First-principles data

crystal & symmetry & system & theory & result \\
\hline
triclinic Zn$_5$HgSe$_6$ & P1, No. 1 & - & rev-vdW-DF2 & formation energy per atom -0.5 eV/atom \\
(101) tetragonal MgIn$_2$Po$_4$ surface & I-42m, No. 121 & d$_{slab}$ = 5.7 Å & PET-MAD-S 1.6 (machine-learned potential) & surface energy γ 0.2 J m⁻² \\